Simulation summary

r²SCAN gives Sr3BiAlO6 (P21/c, no. 14) an energy separation between the two highest valence bands of 0.00 eV.
r2SCAN+rVV10 gives CsTl2SrCl5 (Immm) an energy separation between the two highest valence bands of 0.38 eV.
r²SCAN predicts that AgTaO3 (P4/mbm) has an energy separation between the two highest valence bands of 0.00 eV.
r2SCAN+rVV10 predicts that RbTbTe4 (P4/nbm, no. 125) has an energy separation between the two highest valence bands of 0.76 eV.
r2SCAN+rVV10 predicts that CdZn4Te4S (Imm2, no. 44) has an energy separation between the two highest valence bands of 0.08 eV.
r2SCAN+rVV10 gives Rb2PtBr3Cl (Amm2, no. 38) an energy separation between the two highest valence bands of 0.04 eV.
r2SCAN+rVV10 gives KLiSeCl6 (P312, no. 149) an energy separation between the two highest valence bands of 0.23 eV.
r²SCAN predicts that CaAgPO4 (Cmcm, no. 63) has an energy separation between the two highest valence bands of 0.00 eV.
r²SCAN gives KB21H18 (C2, no. 5) an energy separation between the two highest valence bands of 0.00 eV.
r2SCAN+rVV10 predicts that BiCuTe2 (Pnma, no. 62) has an energy separation between the two highest valence bands of 0.00 eV.
r2SCAN+rVV10 gives Ca2LaPaS6 (R3) an energy separation between the two highest valence bands of 0.01 eV.
r²SCAN gives ZnTeO4 (P2/c, no. 13) an energy separation between the two highest valence bands of 0.28 eV.
r2SCAN+rVV10 gives RbHoSnTe3 (P21/m, no. 11) an energy separation between the two highest valence bands of 0.33 eV.
r²SCAN predicts that neodymium oxyorthosilicate (P21/c, no. 14) has an energy separation between the two highest valence bands of 0.00 eV.
r2SCAN+rVV10 gives SbTeAt (P3m1, no. 156) an energy separation between the two highest valence bands of 0.85 eV.
r²SCAN gives RbTl2Al3F12 (R-3m, no. 166) an energy separation between the two highest valence bands of 0.00 eV.
r2SCAN+rVV10 predicts that C9H8ClN9O6 (P-1, no. 2) has an energy separation between the two highest valence bands of 0.00 eV.
r²SCAN predicts that Ag2Cd3(P2O7)2 (P-1) has an energy separation between the two highest valence bands of 0.12 eV.
r²SCAN predicts that RbCuCdO2 (P2/c, no. 13) has an energy separation between the two highest valence bands of 0.00 eV.
r²SCAN gives wolframite-type scandium orthotantalate (P2/c, no. 13) an energy separation between the two highest valence bands of 0.01 eV.
r2SCAN+rVV10 predicts that ScHBrCl (P-6m2, no. 187) has an energy separation between the two highest valence bands of 0.52 eV.
r²SCAN predicts that NH4BPO4F (P213) has an energy separation between the two highest valence bands of 0.00 eV.
r²SCAN predicts that Rb2KIF6 (P-1) has an energy separation between the two highest valence bands of 0.00 eV.
r²SCAN predicts that CaMoN2 (P63/mmc) has an energy separation between the two highest valence bands of 0.56 eV.